DFT results

Formula & System & Functional & Remark & Activation barrier (from the adsorbed state) [eV] & Transition-state energy (relative to the separated reactants) [eV] \\
\hline
amorphous SiO2 with 4.1 OH per nm² & reaction BuPO3H2 → O2P(OH)Bu* + H* (by O-H scission, opening one of the surface's Si-O bonds; BuPO3H2 = butylphosphonic acid), 1.45 nm² cell & ωB97M-V//r2SCAN+rVV10 & r2SCAN+rVV10 missed its lab check on barriers; an unconfirmed saddle; one patch of a glass that a learned potential made; the slab has a lower form & 0.36 & -1.22 \\